DFT results

1. fluorite CeO2, substitutional Cd on the Ce site (CdCe): r2SCAN meta-GGA (remark: this charge state isn't settled) local magnetic moment on the Cd atom in charge state +3, within its PAW sphere 0.05 μB, local magnetic moment on the Cd atom in charge state +1, within its PAW sphere 0.00 μB